Computed values

Formula, Case, Functional, Result
Cl substituting for Al at the Σ5 (210)[001] symmetric tilt grain boundary in L12 Al3Sc, "most stable site, one solute atom per 1.12 nm²", r²SCAN, shortest Cl-Al distance from the solute 2.28 Å; shortest Cl-Sc distance from the solute 2.74 Å; Voronoi volume of the Cl solute 19.2 Å³
"O(2×2)/Ru(0001) (θ = 0.25 ML, hcp hollow)", "reaction N2H4 → NHNH2* + H* (dissociative adsorption), A = 1.01 nm² per surface cell", r2SCAN+rVV10, zero-point correction to the activation barrier (from the adsorbed state) -0.16 eV; zero-point correction to the transition-state energy (relative to the separated reactants) -0.07 eV; zero-point correction to the adsorption energy before reaction 0.09 eV; zero-point correction to the reaction energy (from the separated reactants to the product) 0.02 eV